DFT results

[PBEsol] Ni2AgSn [Cmcm]: volume = 14 Å³/atom
[HSE06] Zr5TaAu2 [P-4m2]: lowest optical phonon at the zone centre (negative if imaginary) = 90.43 cm⁻¹